First-principles data

[transition-state theory on HSE06-D3(BJ)//r2SCAN+rVV10] Cu2O(100) slab with 5.6 bridge-bonded OH per nm² (native Cu oxide model), MoCl5 adsorbed on a full inhibitor layer of butylphosphonic acid (bound by BuPO3H2 + OH* → PC4H10O3* + H2O; 5.6 per nm²), cell footprint 1.43 nm², gas pressure set to 10 Pa (remark: not checked against measurements; its electronic state is in doubt; the adsorbed precursor is ionized, so this holds only at about one per cell; with estimated vibrations): log10 θ_mol,eq (fractional, non-reactive) at 400 °C = -9.2
[transition-state theory on optB88-vdW//r2SCAN+rVV10] bare Cu(111), dichlorobis(cyclopentadienyl)hafnium adsorbed on a full inhibitor layer of acetylacetone (enol) (bound by Hacac → C5H7O2* + ½ H2; 2.7 per nm²), less one molecule per cell,, 1.48 nm² cell, gas at 10 Pa (remark: not checked against measurements; the inhibitors move aside, over an unknown barrier; with estimated vibrations): log10 θ_mol,eq (fractional, non-reactive) at 250 °C = -3.3